rev-vdW-DF2//r²SCAN+rVV10 run on GaF₃ (01-12) with one GaF₃ unit added, reaction Ga* + F* + Al(CH3)3(g) → Ga(CH3)* + AlF(CH3)2(g) at the added Ga atom (originally bonded to 6 F), surface area of 2.01 nm² per cell (remark: not checked against measurements) finished: reaction energy of the ligand's uptake = -1.74 eV
RPBE//rev-vdW-DF2 run on Al(CH₃)₂* + WO₂Cl₂* → Al(CH₃)₂Cl* + WO₂Cl* on W(110) (remark: this method puts whole depositions too far uphill; a pose with a barely broken bond is lower) finished: reaction energy (each species adsorbed separately) = -0.48 eV
HSE06 on r²SCAN geometries run on amorphous In-Ga-Zn-O (In:Ga:Zn = 1:3:2), O atom (bonded to 2 In, 1 Ga and 1 Zn; 2.69 Å from the defect) at interstitial H (charge -1; as a hydroxyl; nearest metals Zn at 2.4 Å, In at 2.7 Å, Ga at 2.7 Å, Zn at 2.7 Å and In at 2.8 Å) (remark: such values missed their lab check; a learned potential made the glass; metals trap two of the electrons, and in HSE06 such forms are almost never as stable as charge +1; includes a lasting rearrangement of the glass; the sign means little, as η is near 1) finished: quadrupole coupling C_Q of ¹⁷O = 3.23 MHz
r²SCAN-D4//rev-vdW-DF2 run on sublimation Ga2(C7H13N2)2(Me)4(s) → Ga2(C7H13N2)2(Me)4(g) (C7H13N2 has SMILES CC(C)[N-]C1=NCCC1), molecular crystal, P21/c symmetry, primitive-cell Z = 2, hypothetical structure with the Al analogue as template (remark: the same calculation in rev-vdW-DF2 missed its lab check on differences between like compounds) finished: static sublimation energy (no vibrations) = 130.9 kJ/mol, sublimation enthalpy at 298 K = 125.2 kJ/mol, D4 dispersion part of the static sublimation energy = 87.9 kJ/mol
optB88-vdW//rev-vdW-DF2 run on loss of one Cl atom from adsorbed RuCl₂(CO) to the surface, forming RuCl(CO)* and Cl*, on Al-terminated RuAl(100) (remark: this method puts whole depositions too far uphill) finished: reaction energy (each species adsorbed separately) = -0.17 eV
ωB97M-V/SMD//B3LYP-D4 run on aqueous cleavage of the Si-N bond of SiF3-NHSiH3 (a cluster model of silicon nitride) by water (helped by acetic acid), 3 additional explicit water molecules, 1 M etchant, associative mechanism (remark: this method missed its lab check; no saddle was found, so a constrained structure stands in for it) finished: electronic energy of the first transition state relative to the separated reactants (Si-O forms) = -29.2 kJ/mol, electronic energy of the fourth transition state relative to the separated reactants (Si-N breaks) = -48.9 kJ/mol
HSE06 on r²SCAN geometries run on amorphous In-Ga-Zn oxide (In:Ga:Zn = 3:1:1), Ga atom (bonded to 4 O at 1.83 to 1.93 Å), defect-free, quenched sample 1 (remark: such values missed their lab check; a learned potential made the glass) finished: quadrupole coupling C_Q of ⁷¹Ga = -17.6 MHz
r²SCAN-D4/SMD//B3LYP-D4 run on Si-O bond breaking by liquid water in a cluster model of HSQ (SiH(OSiH₃)₂-OSiH₃), in neat water with 3 additional explicit waters, associative route (remark: this method missed its lab check; the change with temperature is unreliable) finished: log10 of the Eyring rate per bond in s⁻¹ (80 °C, in pure water) = 0.7, log10 of the Eyring rate per bond in s⁻¹ (160 °C, in pure water) = 1.1